DFT results

[harmonic transition-state theory on rev-vdW-DF2] the reaction SiBr2(CH3)2* → SiBr2CH3* + CH3* on Mo(110) (remark: this method missed its lab check on barriers; the path may rise further; only an estimate, as no saddle converged; further bonds break past the saddle): log₁₀ of the forward rate constant kf (s⁻¹) at 200 °C = 11.1, log₁₀ of the forward rate constant kf (s⁻¹) at 300 °C = 11.4, log₁₀ of the forward rate constant kf (s⁻¹) at 400 °C = 11.5, log10 of the reverse rate constant in s⁻¹ at 300 °C, per site at unit coverages = 8.9, base-10 logarithm of the reactive sticking coefficient at 300 °C = 0.0